Relaxed structures from a DFT study of SiH3SiHSiH3 adsorbed on Ni/Si-terminated NiSi(111) precovered with 1.9 acac per nm²

They can include metastable forms and reference structures, such as a clean host or a free molecule. Learned potentials proposed many of the starting structures, and made any amorphous part.

A slab (C15H28Ni56O6Si67), relaxed in rev-vdW-DF2 with the first 68 atoms held:
172
Lattice="12.7812 0 0 -2.3901 12.0786 0 0 0 27.5" pbc="T T F"
Si 12.391 1.375 6
Si 5.402 4.395 6
Si 11.195 7.415 6
Si 4.207 10.434 6
Ni 7.761 0.351 6.214
Ni 0.773 3.371 6.214
Ni 6.566 6.391 6.214
Ni -0.422 9.41 6.214
Si 2.795 2.331 6.349
Si 8.588 5.351 6.349
Si 1.6 8.37 6.349
Si 7.393 11.39 6.349
Si 8.068 2.721 6.425
Si 1.08 5.741 6.425
Si 6.873 8.76 6.425
Si -0.115 11.78 6.425
Ni 10.09 1.681 6.56
Ni 3.102 4.701 6.56
Ni 8.895 7.721 6.56
Ni 1.907 10.74 6.56
Si 5.46 0.657 6.774
Si 11.253 3.677 6.774
Si 4.265 6.697 6.774
Si 10.058 9.716 6.774
Ni 4.741 2.824 7.511
Ni 10.534 5.844 7.511
Ni 3.546 8.863 7.511
Ni 9.339 11.883 7.511
Ni 1.213 1.257 7.78
Ni 7.007 4.277 7.78
Ni 0.018 7.296 7.78
Ni 5.811 10.316 7.78
Si 7.483 0.404 8.517
Si 0.494 3.424 8.517
Si 6.288 6.443 8.517
Si -0.701 9.463 8.517
Ni 8.646 2.4 8.731
Ni 1.658 5.42 8.731
Ni 7.451 8.439 8.731
Ni 0.463 11.459 8.731
Si 10.668 1.36 8.866
Si 3.16 1.75 8.942
Si 3.68 4.379 8.866
Si 8.953 4.77 8.942
Si 9.473 7.399 8.866
Si 1.965 7.789 8.942
Si 2.485 10.419 8.866
Si 7.758 10.809 8.942
Ni 5.182 0.71 9.077
Ni 10.975 3.73 9.077
Ni 3.987 6.749 9.077
Ni 9.78 9.769 9.077
Si 6.345 2.706 9.291
Si -0.643 5.725 9.291
Si 5.15 8.745 9.291
Si -1.838 11.765 9.291
Ni -0.167 1.853 10.028
Ni 5.627 4.873 10.028
Ni -1.362 7.892 10.028
Ni 4.432 10.912 10.028
Ni 9.087 0.286 10.296
Ni 2.099 3.305 10.296
Ni 7.892 6.325 10.296
Ni 0.903 9.345 10.296
Si 8.368 2.453 11.033
Si 1.38 5.472 11.033
Si 7.173 8.492 11.033
Si 0.185 11.512 11.033
Ni 3.741 1.44 11.242
Ni 8.33 10.508 11.247
Ni 9.519 4.479 11.277
Ni 2.549 7.496 11.257
Si 5.762 0.382 11.402
Si 11.549 3.397 11.388
Si 4.053 3.791 11.418
Si 4.578 6.432 11.393
Si 9.836 6.842 11.383
Si 10.347 9.452 11.389
Si 2.856 9.836 11.427
Si 11.052 0.765 11.454
Ni -0.924 5.739 11.537
Ni 6.07 2.716 11.56
Ni 4.876 8.769 11.566
Ni -2.099 11.788 11.554
Si 1.456 1.719 11.831
Si 7.218 4.753 11.83
Si 0.267 7.735 11.816
Si 6.053 10.788 11.826
Ni 0.735 3.878 12.535
Ni -0.527 9.938 12.586
Ni 7.649 0.929 12.684
Ni 6.445 6.981 12.689
Ni 9.963 2.344 12.807
Ni 2.964 5.363 12.769
Ni 8.763 8.392 12.808
Ni 1.735 11.372 12.79
Ni 10.334 6.393 13.534
Si 3.456 1.389 13.608
Ni 4.597 3.441 13.63
Si 9.162 4.364 13.644
Si 2.245 7.399 13.646
Ni 3.348 9.462 13.646
Si 8.076 10.448 13.633
Ni 11.673 0.405 13.666
Si 11.893 2.8 13.929
Si -0.522 5.288 13.892
Si 10.712 8.698 13.919
Si 3.64 11.779 13.943
Si 4.83 5.778 13.956
Ni -0.069 7.556 14.018
Si -1.369 11.559 14.033
Ni 1.14 1.743 14.107
Si 6.659 2.508 14.106
Ni 6.884 4.756 14.085
Si 5.455 8.571 14.094
Ni 5.731 10.803 14.065
Si 9.457 0.655 14.199
Si 2.4 3.74 14.207
Si 8.21 6.716 14.211
Si 1.112 9.653 14.203
C 6.253 0.448 15.733
O 6.708 1.813 15.656
C 5.028 6.55 15.747
O 5.518 7.9 15.655
O 0.477 10.151 15.688
C -0.894 10.578 15.744
H 1.191 1.646 15.805
C 10.896 9.349 15.76
O 9.322 0.806 15.893
O 8.104 6.853 15.911
O -0.399 7.533 16.079
C 4.939 11.539 16.138
C 6.081 5.549 16.172
H 9.942 9.696 16.182
H 4.252 0.994 16.294
Si 1.475 3.159 16.261
C 7.444 5.704 16.316
H 3.061 7.234 16.322
C 6.297 11.728 16.295
H 5.671 4.635 16.613
H 9.253 4.579 16.584
C -1.314 8.237 16.555
H 4.546 10.617 16.579
H 8.129 10.664 16.588
C 5.072 0.367 16.68
H 3.379 5.527 16.727
C 3.829 6.53 16.68
H 11.129 2.779 16.831
H 2.307 11.416 16.77
H 2.071 0.143 17.021
H 11.755 5.128 17.027
C -1.042 11.397 17.017
C 8.294 4.753 17.098
C 7.161 10.803 17.094
H -2.057 11.817 17.099
H 6.685 9.825 17.245
Si -0.58 3.728 17.265
H 7.79 3.789 17.253
H 5.361 0.74 17.677
H 4.414 3.158 17.687
H 4.131 6.832 17.697
H 9.883 7.588 17.782
C 10.923 7.937 17.916
H -0.838 10.777 17.905
Si 2.982 2.986 18.07
H 8.528 5.204 18.078
H 7.369 11.272 18.072
H -1.269 7.16 18.416
H 10.875 8.847 18.532
H -0.388 3.558 18.748
H 2.841 1.709 18.836
H 2.614 4.112 18.986

A slab (C15H28Ni56O6Si67), relaxed in rev-vdW-DF2 with the first 68 atoms held:
172
Lattice="12.7812 0 0 -2.3901 12.0786 0 0 0 27.5" pbc="T T F"
Si 12.391 1.375 6
Si 5.402 4.395 6
Si 11.195 7.415 6
Si 4.207 10.434 6
Ni 7.761 0.351 6.214
Ni 0.773 3.371 6.214
Ni 6.566 6.391 6.214
Ni -0.422 9.41 6.214
Si 2.795 2.331 6.349
Si 8.588 5.351 6.349
Si 1.6 8.37 6.349
Si 7.393 11.39 6.349
Si 8.068 2.721 6.425
Si 1.08 5.741 6.425
Si 6.873 8.76 6.425
Si -0.115 11.78 6.425
Ni 10.09 1.681 6.56
Ni 3.102 4.701 6.56
Ni 8.895 7.721 6.56
Ni 1.907 10.74 6.56
Si 5.46 0.657 6.774
Si 11.253 3.677 6.774
Si 4.265 6.697 6.774
Si 10.058 9.716 6.774
Ni 4.741 2.824 7.511
Ni 10.534 5.844 7.511
Ni 3.546 8.863 7.511
Ni 9.339 11.883 7.511
Ni 1.213 1.257 7.78
Ni 7.007 4.277 7.78
Ni 0.018 7.296 7.78
Ni 5.811 10.316 7.78
Si 7.483 0.404 8.517
Si 0.494 3.424 8.517
Si 6.288 6.443 8.517
Si -0.701 9.463 8.517
Ni 8.646 2.4 8.731
Ni 1.658 5.42 8.731
Ni 7.451 8.439 8.731
Ni 0.463 11.459 8.731
Si 10.668 1.36 8.866
Si 3.16 1.75 8.942
Si 3.68 4.379 8.866
Si 8.953 4.77 8.942
Si 9.473 7.399 8.866
Si 1.965 7.789 8.942
Si 2.485 10.419 8.866
Si 7.758 10.809 8.942
Ni 5.182 0.71 9.077
Ni 10.975 3.73 9.077
Ni 3.987 6.749 9.077
Ni 9.78 9.769 9.077
Si 6.345 2.706 9.291
Si -0.643 5.725 9.291
Si 5.15 8.745 9.291
Si -1.838 11.765 9.291
Ni -0.167 1.853 10.028
Ni 5.627 4.873 10.028
Ni -1.362 7.892 10.028
Ni 4.432 10.912 10.028
Ni 9.087 0.286 10.296
Ni 2.099 3.305 10.296
Ni 7.892 6.325 10.296
Ni 0.903 9.345 10.296
Si 8.368 2.453 11.033
Si 1.38 5.472 11.033
Si 7.173 8.492 11.033
Si 0.185 11.512 11.033
Ni 9.538 4.468 11.236
Ni 8.347 10.501 11.235
Ni 3.723 1.441 11.256
Ni 2.545 7.497 11.266
Si 5.728 0.375 11.4
Si 11.038 0.775 11.438
Si 11.572 3.405 11.385
Si 4.552 6.403 11.431
Si 9.839 6.834 11.436
Si 10.363 9.438 11.429
Si 2.85 9.848 11.403
Si 4.052 3.786 11.458
Ni 4.872 8.75 11.546
Ni 6.078 2.721 11.564
Ni -0.923 5.752 11.564
Ni -2.117 11.787 11.572
Si 7.256 4.732 11.727
Si 1.435 1.742 11.83
Si 0.256 7.755 11.777
Si 6.069 10.759 11.791
Ni 7.647 0.87 12.574
Ni 0.723 3.92 12.6
Ni 6.428 6.948 12.672
Ni -0.553 9.983 12.697
Ni 9.929 2.36 12.772
Ni 2.982 5.346 12.84
Ni 8.759 8.391 12.818
Ni 1.751 11.38 12.83
Si 3.437 1.356 13.637
Si 9.211 4.415 13.623
Ni 10.335 6.482 13.636
Si 2.184 7.386 13.638
Ni 3.35 9.429 13.561
Si 8.059 10.462 13.616
Ni 11.521 0.478 13.658
Ni 4.659 3.368 13.677
Si 11.83 2.863 13.909
Ni 6.915 4.686 13.886
Si -0.493 5.41 13.944
Ni -0.126 7.657 13.949
Si 6.778 2.475 14.001
Si 5.389 8.471 14.044
Ni 5.737 10.697 13.982
Si -1.55 11.608 14.041
Si 3.69 11.733 13.958
Ni 1.069 1.77 14.087
Si 4.888 5.659 14.086
Si 10.643 8.776 14.089
Si 9.302 0.66 14.193
Si 8.135 6.683 14.207
Si 2.465 3.667 14.251
Si 1.168 9.651 14.254
O 5.292 7.916 15.631
O -1.539 11.036 15.619
O 8.688 1.208 15.665
H 0.822 1.613 15.724
C 7.306 1.587 15.715
C 6.341 0.334 15.788
O 8.002 7.047 15.847
C 4.988 6.522 15.861
C 10.772 9.689 15.852
O 1.059 10.004 15.912
O 5.532 10.673 16.026
H 2.851 6.878 16.111
H 8.724 10.37 16.146
H 5.403 0.658 16.259
Si 1.538 2.966 16.263
C -0.979 8.922 16.626
C 4.62 11.339 16.556
C 6.078 5.882 16.676
C 7.39 6.199 16.732
C 3.691 6.421 16.654
C 0.349 9.169 16.742
C 9.492 9.785 16.675
H 7.798 3.365 16.801
H 3.44 5.364 16.844
C 7.145 2.491 16.921
H 9.078 8.792 16.887
H 6.106 2.838 17.01
H 11.232 3.522 17.02
H -0.226 5.566 17.102
H 3.526 0.65 17.153
H 9.191 5.189 17.327
H -1.385 8.177 17.317
Si -0.213 4.096 17.373
H 5.733 5.157 17.417
H 2.172 8.362 17.546
H 3.812 6.931 17.624
H 9.717 10.305 17.622
Si 2.917 1.853 17.797
H 7.435 1.969 17.848
C 8.337 5.719 17.786
C 1.167 8.644 17.88
H 3.151 10.891 18.023
C 4.238 11.062 17.974
H 4.015 2.73 18.318
H 8.755 6.589 18.32
H 0.681 7.786 18.362
H 4.782 10.19 18.357
H 7.847 5.062 18.515
H 1.284 9.437 18.639
H 4.448 11.945 18.6
H 0.005 3.909 18.846
H 2.106 1.402 18.971

A slab (C15H28Ni56O6Si67), relaxed in rev-vdW-DF2 with the first 68 atoms held:
172
Lattice="12.7812 0 0 -2.3901 12.0786 0 0 0 27.5" pbc="T T F"
Si 12.391 1.375 6
Si 5.402 4.395 6
Si 11.195 7.415 6
Si 4.207 10.434 6
Ni 7.761 0.351 6.214
Ni 0.773 3.371 6.214
Ni 6.566 6.391 6.214
Ni -0.422 9.41 6.214
Si 2.795 2.331 6.349
Si 8.588 5.351 6.349
Si 1.6 8.37 6.349
Si 7.393 11.39 6.349
Si 8.068 2.721 6.425
Si 1.08 5.741 6.425
Si 6.873 8.76 6.425
Si -0.115 11.78 6.425
Ni 10.09 1.681 6.56
Ni 3.102 4.701 6.56
Ni 8.895 7.721 6.56
Ni 1.907 10.74 6.56
Si 5.46 0.657 6.774
Si 11.253 3.677 6.774
Si 4.265 6.697 6.774
Si 10.058 9.716 6.774
Ni 4.741 2.824 7.511
Ni 10.534 5.844 7.511
Ni 3.546 8.863 7.511
Ni 9.339 11.883 7.511
Ni 1.213 1.257 7.78
Ni 7.007 4.277 7.78
Ni 0.018 7.296 7.78
Ni 5.811 10.316 7.78
Si 7.483 0.404 8.517
Si 0.494 3.424 8.517
Si 6.288 6.443 8.517
Si -0.701 9.463 8.517
Ni 8.646 2.4 8.731
Ni 1.658 5.42 8.731
Ni 7.451 8.439 8.731
Ni 0.463 11.459 8.731
Si 10.668 1.36 8.866
Si 3.16 1.75 8.942
Si 3.68 4.379 8.866
Si 8.953 4.77 8.942
Si 9.473 7.399 8.866
Si 1.965 7.789 8.942
Si 2.485 10.419 8.866
Si 7.758 10.809 8.942
Ni 5.182 0.71 9.077
Ni 10.975 3.73 9.077
Ni 3.987 6.749 9.077
Ni 9.78 9.769 9.077
Si 6.345 2.706 9.291
Si -0.643 5.725 9.291
Si 5.15 8.745 9.291
Si -1.838 11.765 9.291
Ni -0.167 1.853 10.028
Ni 5.627 4.873 10.028
Ni -1.362 7.892 10.028
Ni 4.432 10.912 10.028
Ni 9.087 0.286 10.296
Ni 2.099 3.305 10.296
Ni 7.892 6.325 10.296
Ni 0.903 9.345 10.296
Si 8.368 2.453 11.033
Si 1.38 5.472 11.033
Si 7.173 8.492 11.033
Si 0.185 11.512 11.033
Ni 8.322 10.507 11.248
Ni 3.746 1.447 11.259
Ni 9.516 4.478 11.28
Ni 2.55 7.491 11.259
Si 5.758 0.377 11.408
Si 11.54 3.389 11.395
Si 4.046 3.789 11.443
Si 4.554 6.409 11.416
Si 9.838 6.841 11.381
Si 10.341 9.458 11.385
Si 2.855 9.834 11.43
Si 11.05 0.765 11.47
Ni -0.925 5.735 11.534
Ni 6.066 2.716 11.565
Ni 4.872 8.758 11.566
Ni -2.095 11.799 11.572
Si 1.466 1.714 11.742
Si 7.213 4.75 11.83
Si 0.275 7.725 11.812
Si 6.043 10.791 11.825
Ni 0.723 3.87 12.516
Ni -0.526 9.916 12.571
Ni 7.639 0.934 12.684
Ni 6.438 6.967 12.673
Ni 9.956 2.351 12.812
Ni 2.94 5.311 12.82
Ni 8.76 8.392 12.805
Ni 1.728 11.369 12.795
Ni 10.335 6.387 13.526
Si 3.393 1.361 13.65
Si 9.156 4.362 13.645
Ni 3.353 9.458 13.646
Si 8.054 10.444 13.634
Ni 11.658 0.385 13.68
Ni 4.552 3.425 13.657
Si 2.252 7.382 13.655
Ni 1.072 1.665 13.903
Si -0.518 5.275 13.874
Si 10.71 8.693 13.921
Si 11.898 2.782 13.957
Si 4.805 5.772 13.991
Ni -0.072 7.544 14.01
Si -1.363 11.527 14.023
Si 3.627 11.783 13.956
Si 6.631 2.52 14.101
Ni 6.876 4.766 14.085
Si 5.486 8.592 14.052
Ni 5.72 10.82 14.062
Si 9.45 0.668 14.205
Si 8.213 6.715 14.201
Si 1.115 9.632 14.195
Si 2.304 3.594 14.287
O 6.715 1.83 15.648
O 5.619 7.929 15.604
C 6.243 0.471 15.74
O 0.487 10.138 15.679
C -0.883 10.57 15.728
C 5.094 6.598 15.758
C 10.909 9.341 15.77
O 9.311 0.816 15.898
O 8.159 6.861 15.903
O -0.408 7.502 16.058
C 4.924 11.554 16.14
C 6.134 5.577 16.171
H 9.959 9.69 16.2
H 4.265 1.078 16.323
C 7.494 5.73 16.334
C 6.283 11.739 16.297
H 3.149 7.306 16.386
Si 1.504 3.943 16.519
H 11.051 3.39 16.56
H 9.302 4.615 16.633
H 5.709 4.677 16.626
C -1.302 8.22 16.552
H 4.526 10.634 16.581
H 8.116 10.675 16.592
C 5.068 0.422 16.697
H 1.313 5.418 16.736
H 1.976 0.28 16.842
C 3.967 6.674 16.767
H 2.271 11.483 16.789
C -1.034 11.457 16.95
H 3.562 5.681 16.989
C 8.335 4.787 17.131
C 7.146 10.813 17.096
H -2.079 11.776 17.065
H 6.671 9.834 17.245
H 7.832 3.822 17.285
Si -0.517 3.076 17.371
H 12.293 1.606 17.613
H 5.376 0.787 17.691
H 4.344 7.116 17.705
H 9.895 7.65 17.825
H 4.441 3.403 17.858
C 10.962 7.919 17.922
H -0.712 10.928 17.864
H 8.554 5.244 18.112
H 7.353 11.281 18.074
Si 2.997 3.262 18.218
H -1.265 7.089 18.377
H 2.767 1.831 18.588
H 11.008 8.813 18.563
H -0.688 3.748 18.707
H 2.748 4.093 19.439
